non-crystalline InGaZnO$_{4}$, In atom (bonded to 6 O; 3.53 Å from the defect) at an O vacancy (charge 0; the missing O was bonded to 1 In, 1 Ga and 1 Zn; nearest metals In at 1.8 Å, Zn at 1.9 Å, Ga at 2.3 Å, In at 2.9 Å and In at 3.5 Å) / LAK on r2SCAN geometries (remark: such values missed their lab check, which had only other elements; a learned potential made the glass) / quadrupole coupling C_Q of ¹¹⁵In 113 MHz
wurtzite GaN in P6$_{3}$mc, interstitial P / r2SCAN with HSE06 band edges (remark: a lower state may be missing) / lowest stable charge -1 e
EtCpH adsorbed on Ni/Si-terminated NiSi(111), EtCpH: 1-ethylcyclopentadiene / optB88-vdW//rev-vdW-DF2 (remark: the same calculation in rev-vdW-DF2 missed its lab check on binding energies) / harmonic free energy of adsorption at 10 Pa (200 °C) -0.50 eV / harmonic free energy of adsorption at 10 Pa (300 °C) -0.19 eV / harmonic free energy of adsorption at 10 Pa (400 °C) 0.12 eV
the gas-phase dissociative electron attachment e⁻ + ReOCl → ReO⁻ + Cl / PBE0-D3(BJ)//ωB97X-D3(BJ) (remark: not checked against measurements) / thermochemical threshold energy at 0 K 3.26 eV
rutile TiO$_{2}$, (100) film clamped to the lattice of RuO2, space group Pnn2, the ideal rutile cell's axes / r2SCAN+rVV10 (remark: not checked against measurements) / lattice constant a 4.558 Å / lattice constant b 4.466 Å / lattice constant c 3.106 Å / volume per formula unit 31.61 Å³
amorphous 3:2:1 indium-gallium-zinc oxide, In atom (bonded to 6 O; 3.41 Å from the defect) at interstitial H (charge +1; as a hydroxyl; nearest metals In at 2.6 Å, Ga at 2.6 Å, In at 2.8 Å, In at 3.1 Å and In at 3.1 Å) / r2SCAN (remark: such values missed their lab check, which had only other elements; a learned potential made the glass; includes a lasting rearrangement of the glass; the sign means little, as η is near 1) / quadrupole coupling C_Q of ¹¹⁵In -162 MHz / field-gradient asymmetry η 0.94
gas-phase reaction Cd(NEtMe)2 → CdH(NEtMe) + MeN=CHMe / PBE0-D3(BJ) (remark: not checked against measurements) / activation enthalpy at 298 K (one step) 165.5 kJ/mol / activation entropy at 298 K and 1 bar (one step) -11 J/(mol K)
reactant complex for gas-phase oxidative addition of H$_{2}$O to Pt(CH$_{3}$)$_{2}$ to give PtH(CH$_{3}$)$_{2}$(OH), multiplicity = 1 / PW6B95-D3(BJ)//ωB97X-D3(BJ) (remark: not checked against measurements) / enthalpy at 298 K relative to the separated reactants -44.7 kJ/mol
bare Ru(0001) facet, reaction EtSH → SEt* + H* (dissociative adsorption), surface cell area 1.01 nm² / r2SCAN+rVV10 / zero-point correction to the adsorption energy before reaction 0.05 eV / zero-point correction to the reaction energy (from the separated reactants to the product) -0.01 eV
Si$_{2}$H$_{6}$ adsorbed on Ir(111) with an F precoverage of 13.6 nm⁻², 1.03 nm² surface supercell / rev-vdW-DF2 (remark: this method missed its lab check on clean surfaces; an adsorbed state may be short-lived; it may split as it lands) / adsorption energy (negative if bound) -2.61 eV
gas-phase DI channel e⁻ + GaOI → 2e⁻ + GaO⁺ + I / r2SCAN-D4//ωB97X-D3(BJ) (remark: not checked against measurements) / thermochemical threshold energy at 0 K 12.53 eV
gas-phase reaction Sn(OEt)4 → SnH(OEt)3 + MeCHO / r2SCAN-D4//PBE0-D3(BJ) (remark: not checked against measurements) / activation enthalpy at 298 K (one step) 170.0 kJ/mol